In₃IrMg₃ in P6₃/mmc
functional: r2SCAN
volume: 21 Å³ per atom

CaPt2Si4 in Pnma
functional: r2SCAN
interband ε2 (0.5 eV): 48
interband ε2 (0.75 eV): 29
interband ε2 (1 eV): 23
interband ε2 (1.25 eV): 20
interband ε2 (1.5 eV): 20
interband ε2 (2 eV): 20

RaH₂Br₄ in Fdd2
functional: r2SCAN+rVV10
volume: 27 Å³ per atom

SnAg₂SrF₈ in P2/m
functional: r2SCAN
mean Bader basin volume (Ag): 20.1 Å³
mean Bader basin volume (Sr): 17.2 Å³
mean Bader basin volume (Sn): 9.4 Å³
mean Bader basin volume (F): 14.1 Å³

ZnAuAg₂Ba in Imm2
functional: r2SCAN
quadrupole coupling size (Zn): 4.25 MHz
highest NQR line (Zn): 1.17 MHz

Hf2PdZn6 in P-3m1
functional: r2SCAN
volume: 16 Å³ per atom

ZrScY₂O in P4/mmm
functional: r2SCAN
interband ε2 (0.5 eV): 36
interband ε2 (0.75 eV): 26
interband ε2 (1 eV): 26
interband ε2 (1.25 eV): 25
interband ε2 (1.5 eV): 23
interband ε2 (2 eV): 15

BaTa4O6 in P4/mmm
functional: r2SCAN
reflectance (450 nm): 38 %
reflectance (550 nm): 37 %
reflectance (633 nm): 37 %
reflectance (650 nm): 38 %